Formula & System & Functional & F–Si bond length at the defect [Å] \\
\hline
4H-SiC & F-for-C substitution paired with a Si-on-C antisite (F_C–Si_C), polytype 4H, defect charge 0, local symmetry C1 & RPBE at r²SCAN's lattice & 1.700 \\